DFT results

rev-vdW-DF2//r2SCAN+rVV10 gives the etch step (*Si)GeBr3 + H(g) → *Si• + GeHBr3(g) (H• breaking the last Ge-Si back bond, from the Ge side) on mono-H-terminated Si(111), one H per top-layer Si (1.15 nm² cell) (remark: not checked against measurements) a reactant adsorption energy before reaction (negative means binding) of -0.05 eV and an energy change of reaction, separated reactants to products after desorption of -0.54 eV.
HSE06-D3(BJ)//r2SCAN+rVV10 predicts that the reaction O-MoCl4* + AlEt3 → O-MoEtCl3* + AlEt2Cl (ligand swap with a co-reactant; following O-H* + MoCl5 → O-MoCl4* + HCl; the grafted Mo is bonded to one O of the surface) on α-cristobalite SiO2(101) with 4.9 single silanols per nm² (1.63 nm² cell) (remark: not checked against measurements) has a reactant adsorption energy (negative if bound) of -1.69 eV, an energy change on going from the separated reactants to the separated products of -1.06 eV, an overall reaction energy at the best site found, separated reactants to separated products of -1.09 eV, an E_rxn with the gaseous product still adsorbed, relative to the separated reactants of -2.38 eV and a product desorption energy of 1.32 eV.